Calculations on TaMoW6 [Cmmm] with LDA yield a density of states within about 0.2 eV of the Fermi level of 0.440 states/eV per atom.
With HSEsol+SOC, we obtain for InSnSb [P63mc] (remark: doubtful) a density of states within about 0.2 eV of the Fermi level of 0.340 states/eV per atom.
With HSEsol, we obtain for Nb6PtSn [Pm-3] a density of states within about 0.2 eV of the Fermi level of 1.108 states/eV per atom.
With WC, we obtain for Ti3MgC [Pm-3m] a density of states within about 0.2 eV of the Fermi level of 0.610 states/eV per atom.